At the RPBE level, GB diffusion of Re in the Σ5 (210)[001] symmetric tilt GB of fcc Rh (remark: the same calculation in r2SCAN missed its lab check; not relaxed in its magnetic state) shows a ΔE for moving the solute from its most stable bulk Rh site to the segregation site (negative = downhill) of -0.09 eV.